Computed values

Calculations on Ni6In2O9 (space group R-3) with r²SCAN+U yield a volume of 10.4 Å³/atom.